Calculated properties

crystal & case & theory & remark & result \\
\hline
the gas-phase reaction Sn(tfac)2 → Sn(tfac) + tfac & tfac: trifluoroacetylacetonato & CCSD(T)//PBE0-D3(BJ) & not checked against measurements & BDE at 298 K 372.5 kJ mol⁻¹ \\
the gas-phase reaction SnMe3(Me-amd) → SnMe3 + Me-amd & Me-amd: N,N'-dimethylacetamidinato & CCSD(T)//PBE0-D3(BJ) & not checked against measurements; the program warned about an electronic state & BDE at 298 K 328.9 kJ mol⁻¹ \\
gas-phase reaction Ta(CF3)F4 → TaF4 + CF3 & - & ωB97M-V//PBE0-D3(BJ) & - & BDE at 298 K 258.4 kJ mol⁻¹; reaction Gibbs free energy at 298 K and 1 bar 207 kJ mol⁻¹; reaction Gibbs free energy at 500 K and 1 bar 170 kJ mol⁻¹; reaction Gibbs free energy at 700 K and 1 bar 135 kJ mol⁻¹ \\
the gas-phase reaction BiHMe2 → BiMe2 + H & - & r2SCAN-D4//PBE0-D3(BJ) & not checked against measurements & BDE at 298 K 241.9 kJ mol⁻¹ \\
gas-phase reaction Sr(EtCp)2 → Sr(EtCp) + EtCp & - & ωB97M-V//PBE0-D3(BJ) & not checked against measurements & BDE at 298 K 378.2 kJ mol⁻¹; reaction Gibbs free energy at 298 K and 1 bar 322 kJ mol⁻¹; reaction Gibbs free energy at 500 K and 1 bar 280 kJ mol⁻¹; reaction Gibbs free energy at 700 K and 1 bar 238 kJ mol⁻¹ \\
gas-phase reaction HfEtCl3 → HfEtCl2 + Cl & - & r2SCAN-D4//PBE0-D3(BJ) & not checked against measurements & BDE at 298 K 526.2 kJ mol⁻¹ \\
the gas-phase reaction Mg(triaz)2 → Mg(triaz) + triaz & triaz: 1,3-diisopropyltriazenido & ωB97M-V//PBE0-D3(BJ) & not checked against measurements & BDE at 298 K 436.8 kJ mol⁻¹; reaction Gibbs free energy at 298 K and 1 bar 374 kJ mol⁻¹; reaction Gibbs free energy at 500 K and 1 bar 328 kJ mol⁻¹; reaction Gibbs free energy at 700 K and 1 bar 283 kJ mol⁻¹ \\
gas-phase reaction SnH3(NH2) → SnH2(NH2) + H & - & r2SCAN-D4//PBE0-D3(BJ) & - & BDE at 298 K 288.4 kJ mol⁻¹ \\
gas-phase reaction InMe2(dmae) → InMe2 + dmae & dmae: 2-dimethylaminoethoxo & ωB97M(2)//PBE0-D3(BJ) & not checked against measurements & BDE at 298 K 406.8 kJ mol⁻¹ \\
gas-phase reaction Li(iPr-fmd) → Li + iPr-fmd & iPr-fmd: N,N'-diisopropylformamidinato & r2SCAN-D4//PBE0-D3(BJ) & not checked against measurements & BDE at 298 K 360.5 kJ mol⁻¹ \\
gas-phase reaction GeMe2(NH2)2 → GeMe(NH2)2 + Me & - & ωB97M-V//PBE0-D3(BJ) & - & BDE at 298 K 325.7 kJ mol⁻¹; reaction Gibbs free energy at 298 K and 1 bar 274 kJ mol⁻¹; reaction Gibbs free energy at 500 K and 1 bar 239 kJ mol⁻¹; reaction Gibbs free energy at 700 K and 1 bar 204 kJ mol⁻¹ \\
the gas-phase reaction TaCl2(OiPr)3 → TaCl2(OiPr)2 + OiPr & - & ωB97M-V//PBE0-D3(BJ) & not checked against measurements & BDE at 298 K 423.2 kJ mol⁻¹; reaction Gibbs free energy at 298 K and 1 bar 362 kJ mol⁻¹; reaction Gibbs free energy at 500 K and 1 bar 318 kJ mol⁻¹; reaction Gibbs free energy at 700 K and 1 bar 275 kJ mol⁻¹ \\
gas-phase reaction Fe(CO)4(PF3) → Fe(CO)4 + PF3 & - & ωB97M(2)//PBE0-D3(BJ) & this method missed its lab check; far from the other functionals; a ground state's spin is unsure & BDE at 298 K 254.7 kJ mol⁻¹ \\
gas-phase reaction GaMe(OH)2 → GaMe(OH) + OH & - & r2SCAN-D4//PBE0-D3(BJ) & not checked against measurements & BDE at 298 K 422.3 kJ mol⁻¹ \\
gas-phase reaction InCl2(NHEt) → InCl2 + NHEt & - & CCSD(T)//PBE0-D3(BJ) & not checked against measurements & BDE at 298 K 264.9 kJ mol⁻¹ \\
gas-phase reaction Hf(NMe2)3(dmp) → Hf(NMe2)3 + dmp & dmp: 3-dimethylaminopropyl & CCSD(T)//PBE0-D3(BJ) & not checked against measurements & BDE at 298 K 367.2 kJ mol⁻¹ \\
gas-phase reaction Cu(hfac)2(PMe3) → Cu(hfac)2 + PMe3 & hfac: hexafluoroacetylacetonato & r2SCAN-D4//PBE0-D3(BJ) & this method missed its lab check & BDE at 298 K 92.2 kJ mol⁻¹ \\
the gas-phase reaction CuCp(C2Me2) → CuCp + butyne & C2Me2: 2-butyne, butyne: 2-butyne & ωB97M(2)//PBE0-D3(BJ) & this method missed its lab check & BDE at 298 K 187.5 kJ mol⁻¹ \\
gas-phase reaction SbH → Sb + H & - & r2SCAN-D4//PBE0-D3(BJ) & - & BDE at 298 K 247.7 kJ mol⁻¹ \\
gas-phase reaction CuCl(py) → CuCl + pyridine & py: pyridine & ωB97M(2)//PBE0-D3(BJ) & this method missed its lab check & BDE at 298 K 208.0 kJ mol⁻¹ \\
gas-phase reaction PbMe2 → PbMe + Me & - & ωB97M(2)//PBE0-D3(BJ) & spin-orbit coupling is treated only roughly & BDE at 298 K 182.6 kJ mol⁻¹ \\
gas-phase reaction SnCl3(OEt) → SnCl3 + OEt & - & r2SCAN-D4//PBE0-D3(BJ) & not checked against measurements & BDE at 298 K 275.4 kJ mol⁻¹ \\
gas-phase reaction TiF(NMe2)3 → Ti(NMe2)3 + F & - & ωB97M(2)//PBE0-D3(BJ) & - & BDE at 298 K 620.7 kJ mol⁻¹ \\
gas-phase reaction IrH(PF3)4 → Ir(PF3)4 + H & - & PBE0-D3(BJ) & not checked against measurements & BDE at 298 K 338.4 kJ mol⁻¹; reaction entropy at 298 K and 1 bar 146 J/(mol K) \\
gas-phase reaction Ru(EtCp)Me(CO)2 → RuMe(CO)2 + EtCp & - & CCSD(T)//PBE0-D3(BJ) & not checked against measurements & BDE at 298 K 446.6 kJ mol⁻¹ \\
gas-phase reaction GeH → Ge + H & - & r2SCAN-D4//PBE0-D3(BJ) & - & BDE at 298 K 270.6 kJ mol⁻¹ \\
gas-phase reaction RuCp(SiH3)(CO)2 → RuCp(CO)2 + SiH3 & - & ωB97M(2)//PBE0-D3(BJ) & not checked against measurements & BDE at 298 K 322.9 kJ mol⁻¹ \\
gas-phase reaction Hf(OH)3 → Hf(OH)2 + OH & - & PBE0-D3(BJ) & not checked against measurements & BDE at 298 K 521.4 kJ mol⁻¹; reaction entropy at 298 K and 1 bar 125 J/(mol K) \\
gas-phase reaction Sn(NMe2)3(OH) → Sn(NMe2)2(OH) + NMe2 & - & PBE0-D3(BJ) & not checked against measurements & BDE at 298 K 210.3 kJ mol⁻¹; reaction entropy at 298 K and 1 bar 192 J/(mol K) \\
the gas-phase reaction GaMe3 → GaMe2 + Me & - & PBE0-D3(BJ) & not checked against measurements & BDE at 298 K 307.4 kJ mol⁻¹; reaction entropy at 298 K and 1 bar 155 J/(mol K) \\
the gas-phase reaction MoO2Cl2(OH2) → MoO2Cl2 + H2O & - & PBE0-D3(BJ) & this method missed its lab check & BDE at 298 K 30.0 kJ mol⁻¹; reaction entropy at 298 K and 1 bar 133 J/(mol K) \\
gas-phase reaction ScCp2(NH2) → ScCp2 + NH2 & - & CCSD(T)//PBE0-D3(BJ) & not checked against measurements & BDE at 298 K 403.0 kJ mol⁻¹ \\